When the (100) facet of Ga3NAsSb [Imm2] (film 7.5 angstroms in thickness) is calculated with r2SCAN, the specific surface energy is 0.38 J/m². When CsHgTlCl6 [P312] is calculated with PBEsol, the shear modulus (VRH average) is 4.13 GPa, the modulus of elasticity (Hill average) is 11.34 GPa, the elastic constant C11 is 26.55 GPa, the elastic constant C12 is 16.94 GPa and the elastic constant C13 is 10.50 GPa. When Ta_Mg (site 2 of 2) in beta-magnesium molybdate (substitution level 1/4) is calculated with BLYP (remark: doubtful: the moment doesn't fit the electron count, so bands are partly filled on this k-mesh), the net spin magnetization integrated over the cell is 1.964 μB and the maximum site-projected spin moment is 0.615 μB. Experiment gives RbCaF3 (Pm-3m) a band gap of 10.9 eV. When RbCaF3 [P4/mbm] is calculated with LDA, the computed maximum gap around the Fermi energy is 6.766 eV and the computed E_gap (HOMO-LUMO) is 6.766 eV. When P substituting for N (site 2 of 6) in Nb5V2CN6 [P3m1] (16.7% P) is calculated with mBEEF, the near-Fermi-level density of states (DOS, window half-width ≈ 0.4 eV) is 0.321 states/eV per atom. We ran HSEsol on the (110) facet of IrRhZnSi [F-43m] (film 10.4 angstroms in thickness) and found that its vacuum work function is 5.18 eV. We ran N12 on neutral Zn_i in Ba2AgZn3 [Fmmm] (24-atom simulation cell, with respect to the elemental phases) (remark: doubtful: it includes the strain energy of another functional's geometry) and found that its formation enthalpy is 0.80 eV. When N_O (site 1 of 3) in Mg5ZnO6 [P-4m2] (substitution level 1/12) is calculated with r2SCANh, the computed maximum gap around the Fermi energy is 2.393 eV, the computed E_gap (HOMO-LUMO) is 2.393 eV, the net spin magnetization integrated over the cell is 1 μB and the maximum site-projected spin moment is 0.547 μB. We ran PET-MAD-S 1.6 (machine-learned potential) on MgLaCuZn [F-43m] and found that its shear modulus (VRH average) is 14.70 GPa, its modulus of elasticity (Hill average) is 40.42 GPa, its elastic constant C11 is 73.74 GPa, its elastic constant C12 is 43.99 GPa, its elastic constant C44 is 14.58 GPa and its Poisson's ratio (Voigt–Reuss–Hill average) is 0.375. We ran r2SCANh on neutral V_Sc (site 1 of 2) in Sc2InN3 [C2/c] (36-site supercell) (remark: doubtful: the moment doesn't fit the electron count, so bands are partly filled on this k-mesh) and found that its computed maximum gap around the Fermi energy is 1.959 eV, its computed E_gap (HOMO-LUMO) is 0.000 eV, its net spin magnetization integrated over the cell is 2.75 μB and its maximum site-projected spin moment is 0.393 μB. When Ir substituting for Pt (site 2 of 2) in FePt3 [P4/mmm] (1 in 24) is calculated with r2SCAN, the cell parameter a is 3.894 Å, the cell length c is 3.856 Å, the average distance from the dopant site to its 12 nearest neighbors is 2.728 Å and the volume change per atom is -0.243 %. We ran PBEsol on neutral V_P in CaCdPH [P63mc] (32-atom simulation cell, with respect to the elemental phases) (remark: doubtful) and found that its formation enthalpy is 2.46 eV.